Formula  Case  Functional  Remark  Quadrupole coupling C_Q of ¹⁷O [MHz]
amorphous InGaZnO4  O atom (bonded to 2 In and 2 Ga; 3.67 Å from the defect) at interstitial H (charge -1; as H on metal; nearest metals Zn at 1.7 Å, Ga at 1.7 Å, Zn at 2.7 Å, Ga at 3.2 Å and Ga at 3.2 Å)  LAK on r²SCAN geometries  such values missed their lab check; a learned potential made the glass; usually not the lowest form at this charge  2.55